First-principles data

crystal & symmetry & system & functional & remark & result \\
\hline
HfZrO₄ (hafnium zirconium oxide) & Pc, monoclinic & F–La complex (FO–LaZr), ferroelectric orthorhombic phase with alternating (001) planes of Hf and Zr, q = 0, at the O site neighboring 2 Zr at 2.04–2.16 Å and 1 Hf at 2.13 Å & r²SCAN & such values missed their lab check, which had only other elements & initial-state ΔBE(Zr 3d) vs. defect-free crystal (single atom at r = 2.9 Å from defect center) 0.19 eV \\
reaction NiCp(NO)* → Ni(NO)* + (Cp)* on Ni-terminated δ-Ni2Si(100) (axes b < a < c) precovered with 4.8 I per nm² & - & surface cell area 1.05 nm² & r²SCAN+rVV10//rev-vdW-DF2 & the same calculation in rev-vdW-DF2 missed its lab check on clean surfaces' barriers; the saddle has no imaginary mode on a rigid slab & activation energy from the adsorbed reactant 1.00 eV; E_a,app (from the gas-phase reactant) -0.79 eV \\
hydroxylated (101) face of α-cristobalite SiO₂ with 4.9 OH nm⁻² present as single silanols & - & band of the antisymmetric C-H stretch of CH3 bonded to C (2 modes per cell) at the reacting site before the step O-Ru(EtCp)* + N2H4 → O-Ru(NHNH2)* + EtCpH (earlier: Ru(EtCp)(dmpd) binds at O-H and loses dmpd as Hdmpd; dmpd = 2,4-dimethylpentadienyl), cell area 1.6 nm² & GGA-PBEsol & not checked against measurements; another conformer than in r2SCAN+rVV10 & out-of-plane IR intensity per cell 9.1 km/mol \\
gaseous RuCl2(CO)3 & - & name: tricarbonyldichlororuthenium & binary-encounter-Bethe (BEB) theory on G0W0 levels//ωB97X-D3(BJ) & not checked against measurements & 70 eV total electron ionisation (EI) cross-section 20.9 Å²; 100 eV total electron ionisation (EI) cross-section 20.7 Å²; 200 eV total electron ionisation (EI) cross-section 16.9 Å²; 500 eV total electron ionisation (EI) cross-section 10.2 Å²; 1000 eV total electron ionisation (EI) cross-section 6.25 Å² \\
the reaction Al(C2H5)3* → Al(C2H5)2* + C2H5* on Al/Co-terminated CoAl(110) precovered with 4.4 Cl per nm² & - & 0.91 nm² cell & harmonic transition-state theory on r²SCAN+rVV10//rev-vdW-DF2 & the same calculation in rev-vdW-DF2 missed its lab check on clean surfaces' barriers; the layer rearranges into a higher form than its reference, and a lower one may exist; an adsorbed state may be short-lived; it may split as it lands; the saddle has no imaginary mode on a rigid slab; the slab's lower magnetic state isn't used; may be too fast, as any rise to the separated fragments isn't counted & log10 of the forward rate coefficient in s⁻¹ at 200 °C 10.2; log10 of the forward rate coefficient in s⁻¹ at 300 °C 10.6; log10 of the forward rate coefficient in s⁻¹ at 400 °C 10.8 \\
initially clean rutile SnO₂(110) with 2.3 O atoms per nm² each replaced by 2 F atoms & - & reaction O(surface) + 2 HF(g) → 2 F(surface) + H2O(g), 1.29 nm² surface cell & (RPA+rSE)@PBEsol//r²SCAN+rVV10 & not checked against measurements; sensitive to the slab's thickness & coverage-averaged reaction energy, 0 → this coverage -1.91 eV \\
the reaction Si2Cl6* → SiCl2SiCl3* + Cl* on Co/Si-terminated CoSi(100) precovered with 1.9 (EtCp) per nm² & - & 1.56 nm² cell & harmonic transition-state theory on RPBE//rev-vdW-DF2 & may be too fast, as any rise to the separated fragments isn't counted & log10 γ (reaction probability per gas-phase collision with the surface, no blocking by the layer, 300 °C) -11.9 \\
substitutional Pt on the Ti site in amorphous Ru₅₀Ti₅₀ & - & averaged over the different sites & PBEsol on r²SCAN geometries & not checked against measurements; a learned potential made the glass; only 1 site gave a value; sites were chosen for an easy hop of the host's atom & defect-pair binding energy with a neighbouring V_Ti (positive: attractive, negative: repulsive) 0.09 eV; migration barrier into a neighboring Ti vacancy 1.19 eV \\
monoclinic HfO₂ & - & Sn–Sn complex (SnHf–SnHf), charge -1, spin 1/2, about C1 symmetry, nucleus: O with 2 Hf at 2.01 to 2.10 Å and 1 Sn at 2.06 Å, 2.06 Å from the atom with the most spin & DD-PBE0 on HSE06 geometries & this charge is never the stable one & isotropic ¹⁷O hyperfine constant A_iso -59.1 MHz; anisotropic ¹⁷O hyperfine coupling constant b (A∥ = a + 2b) -9.40 MHz; e²qQ/h for ¹⁷O -2.08 MHz; atomic spin population (Voronoi partitioning) 0.060 electrons \\
θ-Al₂O₃ & C2/m, monoclinic & Ga–H complex (Ga_Al–Hᵢ), charge -1, C1 symmetry, local vibrational mode: the 3rd highest of 3, a bend or wag of H across its bonds to Al and Al & HSE06 at r²SCAN's lattice & - & harmonic vibrational frequency 1221 cm-1 \\
amorphous Ga-Zn oxide (Ga:Zn = 5:1) & - & hydroxyl's O at interstitial H (charge +1) & LAK with a full core hole on r²SCAN geometries & such values missed their lab check; a learned potential made the glass; some sites include a lasting rearrangement of the glass & O K-edge absorption onset averaged over the 4 sites bonded to 1 Ga and 1 Zn (0.25 Mb threshold, 1 eV broadening, calibrated to the measured ZnO peak) 533.73 eV; 33-site mean of the normalised first moment M_1/M_0 of the O K-edge XAS (528–548 eV integration window, 1 eV broadening, calibrated against the measured ZnO peak) 539.68 eV; lowest O K-edge XAS centroid among 33 sites (528–548 eV window, 1 eV broadening, aligned to the experimental peak of ZnO) 539.09 eV; O K-edge absorption centroid (528–548 eV, 1 eV broadening, calibrated to the measured ZnO peak, maximum over 33 sites) 540.17 eV; O K-edge NEXAFS centroid variability between sites (1 SD, n = 33) 0.30 eV; mean O K-edge centroid energy for O bonded to 2 Ga (24 sites, 528–548 eV window, 1 eV broadening, calibrated against the experimental ZnO peak) 539.76 eV \\
amorphous In-Ga oxide (In:Ga = 3:1) & - & 54 In atoms, defect-free, quenched sample 7 & r²SCAN & such values missed their lab check, which had only other elements; a learned potential made the glass & average magnitude of the ¹¹⁵In quadrupole coupling constant C_Q over all In atoms 215 MHz; mean absolute ¹¹⁵In quadrupolar coupling constant C_Q over the 3 sites coordinated by 4 O atoms 274 MHz; mean absolute ¹¹⁵In quadrupolar coupling constant C_Q over the 16 sites coordinated by 5 O atoms 215 MHz; mean absolute ¹¹⁵In quadrupolar coupling constant C_Q over the 32 sites coordinated by 6 O atoms 214 MHz; mean absolute ¹¹⁵In quadrupolar coupling constant C_Q over the 3 sites coordinated by 7 O atoms 180 MHz \\
HfSiO₄ & I4₁/amd, tetragonal & Zn substituting for Hf (ZnHf), total spin moment of 0 μB in the 0 charge state and 1 μB in the -1 charge state, with a metastable structure in the -1 charge state & DD-r²SCAN & a lower electronic state was found; one charge is never the lowest (negative U); such values missed their lab check & ΔE_rel at q = 0, initial geometry q = -1 2.76 eV; ΔE_rel at q = -1, initial geometry q = 0 5.15 eV \\
reaction in which aqueous acid, as H₃O⁺, hydrolyzes the Ti–N bond of a Ti(OH)₃-NHTi(OH)₃ cluster mimicking an oxidized titanium nitride surface & - & with 3 extra water molecules treated explicitly, 1 mol L⁻¹ etchant, via hydrolysis & ωB97M-V/C-PCM//B3LYP-D4 & this method missed its lab check; no saddle was found, so a constrained structure stands in for it; includes the metal's uptake of water; the metal may hold too few waters; forms with a further bridge, which can be much lower, were left out & transition-state Gibbs energy with respect to the separated reactants (Ti–N scission, 25 °C) -28.0 kJ mol⁻¹ \\
a single Mg adatom on Ru(10-10) & - & - & GGA-PBEsol & the same calculation in r2SCAN+rVV10 missed its lab check on metal adatoms & energy of adsorption from the free atom (negative for stable adsorption) -2.875 eV \\
NH₂- and H-passivated Si(100)-2×1 (one of each per dimer, NH₂ lining one side of the row and H the other) & - & Cl atom (bonded to Ta; one of 5 alike) of intact adsorbed TaCl5, 0.85 nm⁻² coverage & PBEsol ΔSCF on r²SCAN+rVV10 geometries & not checked against measurements; less sure, as electrons probably drifted into a level that the hole pulls down & Cl 2p3/2 BE shift from the 5-atom average of Cl bonded to Ta in gas-phase TaCl₅ -2.59 eV \\
La₂O₃ (amorphous) & - & reaction La-O + H2 → La-H + H-O of one molecule with one La-O bond, at one 2.39 Å bond picked for a low transition state and for a low product, with the attacked La bonded to 6 O, and the leaving O to 3 La at angles of 105° and 106° to the bond, in the product & r²SCAN+rVV10 & a learned potential made the glass; other bonds change too; the attacked bond doesn't fully break & QTAIM charge of the attacked La center 2.10 e; AIM charge on the departing oxygen atom -1.42 e; Bader charge of the molecule's attacking hydrogen -0.65 e; QTAIM charge of the transferred H atom 0.64 e \\
a-In–Ga–Zn–O with cation ratio In:Ga:Zn = 1:3:2 & - & Ga atom (bonded to 4 O; 2.82 Å from the defect) at interstitial H (charge -1; as a hydroxyl; nearest metals Ga at 2.3 Å, Zn at 2.4 Å, Zn at 2.7 Å, In at 2.8 Å and Ga at 2.8 Å) & HSE06 on r²SCAN geometries & such values missed their lab check; a learned potential made the glass; metals trap two of the electrons, and in HSE06 such forms are almost never as stable as charge +1; includes a lasting rearrangement of the glass & ⁷¹Ga quadrupolar coupling constant C_Q -10.5 MHz \\
reduced-density amorphous InGaZnO₄ (ρ = 4.75 g cm⁻³) & - & O atom (of a hydroxyl; neighbours Zn at 2.12 Å (which has 4 O), Zn at 2.13 Å (4 O), In at 2.21 Å (6 O); H at 0.996 Å; 1.0 Å from the defect) at interstitial H (charge +1; as a hydroxyl; nearest metals Zn at 2.5 Å, In at 2.6 Å, Zn at 2.6 Å, In at 2.8 Å and In at 3.0 Å), spectral broadening 1 eV, measured ZnO peak used as the energy calibration standard & LAK with a full core hole on r²SCAN geometries & not checked against measurements; a learned potential made the glass & O K-edge XANES peak height (absolute cross section, peak 1 of 2) 1.40 Mb; cross section at the 2nd of 2 maxima in the O K-edge NEXAFS 0.75 Mb \\
θ-TaN(0001), with a full layer of NH in the places of the next N & - & reaction N-H* + InMe3 → N-InMe2* + CH4 (first ligand exchange), 0.89 nm² cell & rev-vdW-DF2//r²SCAN+rVV10 & not checked against measurements; a structure isn't fully relaxed; its electronic state is in doubt & reaction energy ΔE, separated reactants → adsorbed products (before desorption) -1.14 eV; product desorption energy 0.16 eV \\
In at the Σ19 (116)[11̄0] STGB in bcc Mo & - & Γ = 1/0.61 atoms/nm² & r²SCAN & not checked against measurements & E_seg^FS (substitutional site in bulk Mo → as-cleaved surface site, negative = bound) -2.28 eV \\
NiSi₂ (nickel silicide) & Fm3̄m, cubic & Heᵢ migration, path involves Si kick-out, forming He_Si & r²SCAN+rVV10 on rescaled r²SCAN geometries & not checked against measurements; a lower path may have been missed & migration barrier for 3D diffusion without ZPE correction 3.45 eV; 3D diffusion barrier with r2SCAN zero-point correction 3.41 eV \\
bare m-ZrO₂(001) surface & - & ordered monolayer of the amine C8H19N (R-NH2 → RNH2*, R = octyl), surface density 2.48 molecules per nm², 2 in each cell & rev-vdW-DF2 & includes a rearrangement of the surface & tail gauche bond count 0 per cell; mean number of adsorbate–substrate bonds 1 per molecule; mean d(N_mol–Zr_surf) 2.37 Å \\
fluorinated bixbyite In2O3(111), with 3.4 F per nm² & - & ligand transfer F* + SiBr4 → Br* + SiFBr3, which hands Br to a top In atom (originally bonded to 3 O and 3 F), 1.78 nm² cell & r²SCAN+rVV10 & - & net Bader charge on the reacting In atom at the saddle point 2.01 e; net Bader charge on the reacting F atom at the saddle point -0.87 e; net Bader charge on the reacting Si atom at the saddle point 2.72 e; net Bader charge on the reacting Br atom at the saddle point -0.58 e \\